First-principles data

With rev-vdW-DF2, we obtain for chd adsorbed on Rh(111) precovered with 9.9 F per nm² (1.01 nm² cell, chd: 1,3-cyclohexadiene) (remark: this method missed its lab check on clean surfaces) an adsorption energy (negative if bound) of -2.63 eV and a change in adsorption energy from the clean surface (positive if weaker) of -0.23 eV.
With r2SCAN+rVV10//rev-vdW-DF2, we obtain for MoI4 adsorbed on Si-terminated Mo3Si(110) with 8.9 × 10¹⁴ atoms/cm² of predeposited Si (supercell area of 1.35 nm²) (remark: the same calculation in rev-vdW-DF2 missed its lab check on clean surfaces) an adsorption energy (negative if bound) of -2.71 eV.
Calculations on N(CH3)3 adsorbed on the Al-terminated NiAl(100) surface with optB88-vdW//rev-vdW-DF2 (remark: the same calculation in rev-vdW-DF2 missed its lab check) yield an adsorption energy (negative if bound) of -1.25 eV and a formation energy (against CH4(g), NH3(g) and H2(g)) of 1.37 eV.
Calculations on SiMe3Cl adsorbed on Ge(111), with one Cl on each top Ge atom (molecular adsorption, coverage 0.80 nm⁻²) with RPBE-D3//r2SCAN+rVV10 (remark: not checked against measurements) yield an adsorption energy (negative if bound) of -0.30 eV.